Simulation summary

Q: What does DFT (r2SCAN) give for Co<sub>2</sub>Hf<sub>3</sub>Si<sub>3</sub> (No. 63) (remark: the magnetic order is undecided)?
A: The net spin moment is 0.16 μB/atom.

Task: estimate the r2SCAN+rVV10 result for Sn<sub>2</sub>Cs<sub>7</sub>Cl<sub>11</sub> (No. 25).
Answer: net spin moment 0.00 μB/atom

Q: What does r2SCAN+rVV10 give for Tl<sub>4</sub>RbBr<sub>5</sub> (No. 166)?
A: The net spin moment is 0.00 μB/atom.

Q: What does DFT (r2SCAN) give for neodymium pyrosilicate (Nd<sub>2</sub>Si<sub>2</sub>O<sub>7</sub>) (No. 12) (remark: 4f moments left out)?
A: The net spin moment is 0.00 μB/atom.

Q: What does DFT-PBE give for AuLu (No. 63)?
A: The net spin moment is 0.00 μB/atom.

Q: What does r2SCAN+rVV10 give for FeRbTe<sub>2</sub> (No. 66)?
A: The net spin moment is 0.00 μB/atom.

Q: What does r2SCAN+rVV10 give for potassium trichlorogermanate (KGeCl<sub>3</sub>) (No. 11)?
A: The net spin moment is 0.00 μB/atom.

Q: What does DFT (r2SCAN) give for FeWB (No. 189)?
A: The net spin moment is 0.00 μB/atom.

Q: What does DFT (r2SCAN) give for AgYPb<sub>2</sub>Se<sub>4</sub> (No. 12)?
A: The net spin moment is 0.00 μB/atom.

Q: What does DFT (r2SCAN) give for NiMnY (No. 194)?
A: The net spin moment is 1.20 μB/atom.

Task: estimate the DFT (r2SCAN) result for RuK<sub>2</sub>Br<sub>6</sub> (No. 14) (remark: the magnetic order is undecided).
Answer: net spin moment 0.22 μB/atom

Q: What does HSEsol give for ScAgBaTe<sub>3</sub> (No. 63)?
A: The net spin moment is 0.00 μB/atom.

Q: What does DFT (r2SCAN) give for MnFeO<sub>5</sub>P (No. 15)?
A: The net spin moment is 0.00 μB/atom.

Task: estimate the DFT (r2SCAN) result for Li8La2Mg9 (R-3m).
Answer: net spin moment 0.00 μB/atom

Q: What does DFT-PBE give for cubic lanthanum cobaltate?
A: The net spin moment is 0.30 μB/atom.
As measured, LaCoO3 (perovskite, pseudocubic) has a saturation moment per atom of 0.7 μB (10 K, per Co, at 25 kOe in plane; epitaxial film, tensile-strained on SrTiO3/Si(100), SQUID magnetometry).

Task: estimate the r2SCAN+D4 result for BiSbTe2Se (R3m).
Answer: net spin moment 0.00 μB/atom

Task: estimate the DFT-PBE result for InPtSc (No. 189).
Answer: net spin moment 0.00 μB/atom

Task: estimate the DFT (r2SCAN) result for ZrVGe (P4/nmm).
Answer: net spin moment 0.00 μB/atom

Task: estimate the HSEsol result for AlHgLiCl<sub>4</sub> (No. 82).
Answer: net spin moment 0.00 μB/atom

Task: estimate the DFT-PBE result for fcc aluminium.
Answer: net spin moment 0.00 μB/atom

Task: estimate the DFT (r2SCAN) result for NbCrSc<sub>2</sub>N<sub>4</sub> (No. 194).
Answer: net spin moment 0.00 μB/atom

Task: estimate the r2SCAN+rVV10 result for cesium dichloroiodate (CsICl<sub>2</sub>) (No. 123).
Answer: net spin moment 0.00 μB/atom

Q: What does r2SCAN+U+rVV10 give for WTl<sub>2</sub>Cl<sub>6</sub> (No. 128)?
A: The net spin moment is 0.00 μB/atom.

Q: What does r2SCAN+D4 give for GaCH<sub>3</sub>Cl<sub>2</sub> (No. 12)?
A: The net spin moment is 0.00 μB/atom.